First-principles data

r2SCAN predicts that tetragonal MgPdZn2 (I4/mmm) has a quadrupole coupling size (Pd) of 77.8 MHz, a highest NQR line (Pd) of 23.3 MHz, a field gradient Vzz (Zn) of -3.16 ×10²¹ V/m², a field gradient's asymmetry (Zn) of 0.00, a quadrupole coupling size (Zn) of 9.31 MHz and a highest NQR line (Zn) of 2.79 MHz.
r²SCAN+rVV10 gives C18H14F4I2N2S2 (P-1) a quadrupole coupling size (S) of 27.5 MHz, a highest NQR line (S) of 14.9 MHz, a field gradient Vzz (I) of 125 ×10²¹ V/m², a field gradient's asymmetry (I) of 0.01, a quadrupole coupling size (I) of 2083 MHz and a highest NQR line (I) of 625 MHz.
r2SCAN predicts that MgNbIr2 (I4/mmm) has a quadrupole coupling size (Nb) of 6.90 MHz and a highest NQR line (Nb) of 1.15 MHz.
r2SCAN gives CaGeSi (C2/m) a quadrupole coupling size (Ge) of 37.5 MHz, a highest NQR line (Ge) of 6.18 MHz, a field gradient Vzz (Si) of -3.21 ×10²¹ V/m² and a field gradient's asymmetry (Si) of 0.32.
r²SCAN+rVV10 predicts that monoclinic RbLaSiTe4 (P21/m) has a quadrupole coupling size (La) of 41.5 MHz, a highest NQR line (La) of 8.37 MHz, a field gradient Vzz (Si) of -0.47 ×10²¹ V/m² and a field gradient's asymmetry (Si) of 0.84.
r²SCAN+rVV10 gives orthorhombic CsRbSe (Pnma) a quadrupole coupling size (Rb) of 7.52 MHz, a highest NQR line (Rb) of 4.04 MHz, a field gradient Vzz (Se) of 0.68 ×10²¹ V/m² and a field gradient's asymmetry (Se) of 0.49.
r2SCAN gives orthorhombic CuPtSbS3 (P212121) a quadrupole coupling size (Sb) of 280 MHz and a highest NQR line (Sb) of 80.4 MHz.
r2SCAN gives Hf6ZrTi2 (P6/mmm) a quadrupole coupling size (Ti) of 1.15 MHz and a highest NQR line (Ti) of 0.247 MHz.
r2SCAN predicts that rhombohedral La3Pd2Au (R-3c) has a quadrupole coupling size (Pd) of 131 MHz and a highest NQR line (Pd) of 39.3 MHz.
r2SCAN gives rhombohedral K3(B12H12)I (R-3m) a quadrupole coupling size (I) of 65.6 MHz and a highest NQR line (I) of 19.7 MHz.
r2SCAN predicts that tetragonal Ti2NiIr2CuAl2 (P-4m2) has a quadrupole coupling size (Ni) of 0.392 MHz, a highest NQR line (Ni) of 0.219 MHz, a field gradient Vzz (Cu) of -0.17 ×10²¹ V/m², a field gradient's asymmetry (Cu) of 0.19, a quadrupole coupling size (Cu) of 0.889 MHz and a highest NQR line (Cu) of 0.447 MHz.
r²SCAN+rVV10 predicts that triclinic C7H17Cl3NOTa (P-1) has a quadrupole coupling size (Ta) of 1795 MHz, a highest NQR line (Ta) of 350 MHz, a field gradient Vzz (O) of 11.2 ×10²¹ V/m², a field gradient's asymmetry (O) of 0.11, a quadrupole coupling size (O) of 6.91 MHz and a highest NQR line (O) of 2.07 MHz.
r2SCAN gives tetragonal Ba2Pt3CuSb4 (P-4m2) a quadrupole coupling size (Cu) of 2.77 MHz and a highest NQR line (Cu) of 1.39 MHz.
r²SCAN+rVV10 gives monoclinic Cu(CO)(HSO4) (P21/c) a quadrupole coupling size (H) of 0.194 MHz, a highest NQR line (H) of 0.154 MHz, a field gradient Vzz (C) of -7.30 ×10²¹ V/m², a field gradient's asymmetry (C) of 0.01, a field gradient Vzz (S) of 3.77 ×10²¹ V/m² and a field gradient's asymmetry (S) of 0.40.
r2SCAN predicts that scheelite-type CsTcO4 (I41/a) has a quadrupole coupling size (Tc) of 2.37 MHz, a highest NQR line (Tc) of 0.395 MHz, a field gradient Vzz (O) of 3.32 ×10²¹ V/m², a field gradient's asymmetry (O) of 0.07, a quadrupole coupling size (O) of 2.05 MHz and a highest NQR line (O) of 0.616 MHz.
r2SCAN gives Zr2V2GeSi (P4mm) a quadrupole coupling size (Ge) of 2.43 MHz, a highest NQR line (Ge) of 0.405 MHz, a field gradient Vzz (Si) of -0.61 ×10²¹ V/m² and a field gradient's asymmetry (Si) of 0.00.
r2SCAN gives orthorhombic TiNb2P (Cmcm) a quadrupole coupling size (Nb) of 29.5 MHz, a highest NQR line (Nb) of 4.58 MHz, a field gradient Vzz (P) of 2.06 ×10²¹ V/m² and a field gradient's asymmetry (P) of 0.05.
r2SCAN gives tetragonal Cu5GaAl2 (I4/mmm) a quadrupole coupling size (Al) of 1.13 MHz and a highest NQR line (Al) of 0.339 MHz.
r2SCAN gives BaAsTeO6 (P312) a quadrupole coupling size (As) of 3.32 MHz, a highest NQR line (As) of 1.66 MHz, a field gradient Vzz (Te) of 2.30 ×10²¹ V/m², a field gradient's asymmetry (Te) of 0.00, a field gradient Vzz (O) of 10.9 ×10²¹ V/m² and a field gradient's asymmetry (O) of 0.74.
r2SCAN predicts that Mg(HSeO3)2 (P21/c) has a quadrupole coupling size (H) of 0.174 MHz, a highest NQR line (H) of 0.137 MHz, a field gradient Vzz (Se) of -38.8 ×10²¹ V/m² and a field gradient's asymmetry (Se) of 0.49.
r²SCAN+U gives triclinic CuMgMn4O8 (P1) a quadrupole coupling size (Mg) of 3.17 MHz and a highest NQR line (Mg) of 0.907 MHz.
r2SCAN predicts that orthorhombic Ba2Pd (Pnnm) has a quadrupole coupling size (Pd) of 36.3 MHz and a highest NQR line (Pd) of 9.64 MHz.
r2SCAN predicts that cubic Zr3Cu3O (Fd-3m) has a quadrupole coupling size (O) of 1.12 MHz and a highest NQR line (O) of 0.336 MHz.
r2SCAN gives ZnMnTiS4 (Imma) a quadrupole coupling size (Mn) of 15.2 MHz, a highest NQR line (Mn) of 4.57 MHz, a field gradient Vzz (Ti) of 1.36 ×10²¹ V/m², a field gradient's asymmetry (Ti) of 0.42, a quadrupole coupling size (Ti) of 8.12 MHz and a highest NQR line (Ti) of 1.71 MHz.
r2SCAN predicts that ZrMn4As2 (P42/mnm) has a quadrupole coupling size (Mn) of 33.5 MHz, a highest NQR line (Mn) of 9.95 MHz, a field gradient Vzz (As) of 4.27 ×10²¹ V/m², a field gradient's asymmetry (As) of 0.10, a quadrupole coupling size (As) of 32.1 MHz and a highest NQR line (As) of 16.1 MHz.
r2SCAN predicts that monoclinic SrZnBe2F8 (C2/m) has a quadrupole coupling size (Zn) of 15.7 MHz, a highest NQR line (Zn) of 4.55 MHz, a field gradient Vzz (Be) of -0.141 ×10²¹ V/m², a field gradient's asymmetry (Be) of 0.12, a quadrupole coupling size (Be) of 0.181 MHz and a highest NQR line (Be) of 0.091 MHz.
r²SCAN+U gives rhombohedral Sr6InCr(BO3)6 (R-3) a quadrupole coupling size (In) of 67.0 MHz, a highest NQR line (In) of 11.2 MHz, a field gradient Vzz (Cr) of 0.96 ×10²¹ V/m², a field gradient's asymmetry (Cr) of 0.00, a quadrupole coupling size (Cr) of 3.47 MHz and a highest NQR line (Cr) of 1.73 MHz.
r²SCAN+rVV10 predicts that hexagonal LaInS2 (P63/mmc) has a quadrupole coupling size (In) of 44.7 MHz, a highest NQR line (In) of 7.46 MHz, a field gradient Vzz (S) of 0.95 ×10²¹ V/m², a field gradient's asymmetry (S) of 0.00, a quadrupole coupling size (S) of 1.60 MHz and a highest NQR line (S) of 0.798 MHz.
r²SCAN+rVV10 gives rhombohedral TlAgIn2Cl8 (R-3) a quadrupole coupling size (In) of 12.8 MHz and a highest NQR line (In) of 2.14 MHz.
r²SCAN+rVV10 predicts that hexagonal Bi2Ta3Se6 (P63/mcm) has a quadrupole coupling size (Ta) of 929 MHz and a highest NQR line (Ta) of 198 MHz.
r2SCAN predicts that orthorhombic RuCuGa2 (Cmme) has a quadrupole coupling size (Cu) of 10.1 MHz and a highest NQR line (Cu) of 5.07 MHz.
r²SCAN+rVV10 predicts that BaAg2BiAs (P4/nmm) has a quadrupole coupling size (Bi) of 581 MHz, a highest NQR line (Bi) of 96.8 MHz, a field gradient Vzz (As) of 5.06 ×10²¹ V/m², a field gradient's asymmetry (As) of 0.00, a quadrupole coupling size (As) of 38.1 MHz and a highest NQR line (As) of 19.0 MHz.